DFT results

Cleavage through a sheet of Mg on Co sites in the (0001) plane of cobalt (Co) (space group P63/mmc) (magnesium sheet concentration 4.78/nm², equivalent to 1 in every 4 primitive planar cells, neutral supercell, split at an interlayer distance of 1.98 Å) was studied in DFT (PBEsol), where its energy per unit area to pull the two half-crystals rigidly apart by 0.25 Å equals 0.367 J/m^2, its energy per unit area to pull the two half-crystals rigidly apart by 0.45 Å equals 0.947 J/m^2, its energy per unit area to pull the two half-crystals rigidly apart by 0.55 Å equals 1.267 J/m^2, its energy per unit area to pull the two half-crystals rigidly apart by 0.65 Å equals 1.587 J/m^2, its energy per unit area to pull the two half-crystals rigidly apart by 0.9 Å equals 2.332 J/m^2 and its energy per unit area to pull the two half-crystals rigidly apart by 1.4 Å equals 3.434 J/m^2.